Computed values

When a Cl atom (bonded to 2 In of the surface) of reacted TiCl4 (split into Cl3Ti (on In and O) and Cl (on In)) on In<sub>2</sub>O<sub>3</sub>(111) (bixbyite, clean surface) (surface coverage 0.56 nm⁻²) is calculated with r²SCAN+rVV10 (remark: other products may be lower), the minimum Cl–In bond distance to the substrate is 2.63 Å, the longest Cl–In bond length to the surface is 2.65 Å and the perpendicular height above the outermost heavy atom of the adsorbate-free substrate is 0.9 Å.